* a-GeSbSe (atomic ratio Ge:Sb:Se = 15:22:63): DFT-HSE06 (remark: a learned potential made the glass) calculated gap without tail states 2.22 eV
* a-GeSbTeSe (atomic ratio Ge:Sb:Te:Se = 14:25:12.8:48.2): r²SCAN+D3 (remark: a learned potential made the glass) per-atom formation energy -0.147 eV atom⁻¹
* a-In18.8Sn15.5Ga2.6O63.1: r²SCAN with HSE06's shift (remark: a learned potential made the glass) index of refraction (n) for 633 nm light 2.081
* a-Al–Hf–Si–O–N (14.4 at.% Al, 14 at.% Hf, 10.5 at.% Si, 42.8 at.% O and 18.4 at.% N): r²SCAN+rVV10 (remark: a learned potential made the glass) mass density 5.709 g/cm3, Young's modulus E 148 GPa, average cation CN 4.83, average nearest-neighbor bond length 1.921 angstrom, energy of formation ΔE_f -2.69 eV atom⁻¹
* a-La16.5Ti13.4Nb5.3O64.8: DFT-r2SCAN (remark: a learned potential made the glass) static k value 23.2
* a-GeAsS (atomic ratio Ge:As:S = 22:41:37): DFT-r2SCAN (remark: a learned potential made the glass) static k value 11.7
* a-Al15.9Si15.2P4.2O64.7: r²SCAN+rVV10 (remark: a learned potential made the glass) mass density 2.542 g/cm3, Young's modulus E 83.6 GPa, average cation CN 4.13, average nearest-neighbor bond length 1.685 angstrom, energy of formation ΔE_f -2.97 eV atom⁻¹
* a-Si29.1Al3.5Mg2.1O65.4: DFT-r2SCAN (remark: a learned potential made the glass) static k value 4.15
* a-Mg11.4Sn10.6Zn10.6Al9.7O57.7: DFT-r2SCAN (remark: a learned potential made the glass) static k value 11.7
* a-Zn26.6Hf12.7Sn3O57.8: DFT-r2SCAN (remark: a learned potential made the glass) static k value 16.1
* a-GeSbSe (atomic ratio Ge:Sb:Se = 18:6:76): DFT-r2SCAN (remark: a learned potential made the glass) static k value 10.9
* amorphous Si71P18Ca11 oxide: r²SCAN with HSE06's shift (remark: a learned potential made the glass) calculated band gap energy by the Tauc method 7.26 eV, index of refraction (n) for 633 nm light 1.497
* a-AgAsSe (atomic ratio Ag:As:Se = 5:48:47): DFT-r2SCAN (remark: a learned potential made the glass) static k value 15.1
* a-Hf28Ti5.3O66.7: r²SCAN+rVV10 (remark: a learned potential made the glass) mass density 8.732 g/cm3, Young's modulus E 152 GPa, average cation CN 6.35, average nearest-neighbor bond length 2.082 angstrom, energy of formation ΔE_f -3.67 eV atom⁻¹
* a-Si29Zr4.3O66.7: r²SCAN+rVV10 (remark: a learned potential made the glass) mass density 2.524 g/cm3, Young's modulus E 59.3 GPa, average cation CN 4.11, average nearest-neighbor bond length 1.678 angstrom, energy of formation ΔE_f -3.04 eV atom⁻¹
* a-Al27.3Y6.6Si5.1O61: DFT-HSE06 (remark: a learned potential made the glass) calculated band gap including tail states 5.44 eV
* amorphous As39Se61: r²SCAN+rVV10 (remark: a learned potential made the glass) mass density 4.407 g/cm3, Young's modulus E 15.0 GPa, mean coordination 2.40, average nearest-neighbor bond length 2.425 angstrom, energy of formation ΔE_f -0.0287 eV atom⁻¹
* a-GeSbSe (atomic ratio Ge:Sb:Se = 44:25:31): DFT-r2SCAN (remark: a learned potential made the glass) static k value 24.4
* amorphous Hf47Si31Zr22 oxide: r²SCAN+rVV10 (remark: a learned potential made the glass) mass density 6.319 g/cm3, Young's modulus E 123 GPa, average cation CN 5.63, average nearest-neighbor bond length 2.008 angstrom, energy of formation ΔE_f -3.44 eV atom⁻¹
* a-SiCN:H (33 at.% Si, 11 at.% C, 28 at.% N and 28 at.% H, 2.725 g/cc): r²SCAN+rVV10 (remark: a learned potential made the glass) Young's modulus E 201 GPa, average nearest-neighbor bond length 1.789 angstrom, energy of formation ΔE_f -0.505 eV atom⁻¹, hydrostatic pressure P 5.8 GPa
* a-Zr21.5Hf7.5La5.1O65.8: r²SCAN with HSE06's shift (remark: a learned potential made the glass) calculated band gap energy by the Tauc method 5.19 eV, index of refraction (n) for 633 nm light 2.137
* a-Zr31.1La2.7O66.2: DFT-r2SCAN (remark: a learned potential made the glass) static k value 23.3
* ZrZn metallic glass (atomic ratio Zr:Zn = 67:33): DFT-r2SCAN (remark: a learned potential made the glass) mass density 6.799 g/cm3, mean coordination 12.2, average nearest-neighbor bond length 3.058 angstrom, energy of formation ΔE_f -0.0856 eV atom⁻¹
* a-GeAsSe (atomic ratio Ge:As:Se = 17:22:61): DFT-r2SCAN (remark: a learned potential made the glass) static k value 10.3
* a-Hf17.4Zr10.1Mg8.7O63.8: DFT-r2SCAN (remark: a learned potential made the glass) static k value 19.8
* a-Si17.8Al8.4P7.4O66.5: r²SCAN with HSE06's shift (remark: a learned potential made the glass) calculated band gap energy by the Tauc method 7.21 eV, index of refraction (n) for 633 nm light 1.496
* amorphous Sn77Hf23 oxide: r²SCAN+rVV10 (remark: a learned potential made the glass) mass density 7.275 g/cm3, Young's modulus E 132 GPa, average cation CN 6.03, average nearest-neighbor bond length 2.080 angstrom, energy of formation ΔE_f -2.19 eV atom⁻¹
* a-SiSe (atomic ratio Si:Se = 18:82): DFT-r2SCAN (remark: a learned potential made the glass) static k value 6.91
* amorphous Si57Sr24Al19 oxide: r²SCAN+rVV10 (remark: a learned potential made the glass) mass density 2.971 g/cm3, Young's modulus E 66.4 GPa, average cation CN 4.71, average nearest-neighbor bond length 2.007 angstrom, energy of formation ΔE_f -3.14 eV atom⁻¹
* a-GeAsTe (atomic ratio Ge:As:Te = 39:24:37): r²SCAN with HSE06's shift (remark: a learned potential made the glass) index of refraction (n) for 1550 nm light 4.655
* a-InGeTe (atomic ratio In:Ge:Te = 17:40:43): r²SCAN+rVV10 (remark: a learned potential made the glass) mass density 5.750 g/cm3, Young's modulus E 36.7 GPa, mean coordination 3.38, average nearest-neighbor bond length 2.752 angstrom, energy of formation ΔE_f -0.0353 eV atom⁻¹
* a-La18.3Nb11.4Ti4.8O65.5: r²SCAN+rVV10 (remark: a learned potential made the glass) mass density 5.419 g/cm3, Young's modulus E 80.0 GPa, average cation CN 6.48, average nearest-neighbor bond length 2.285 angstrom, energy of formation ΔE_f -3.44 eV atom⁻¹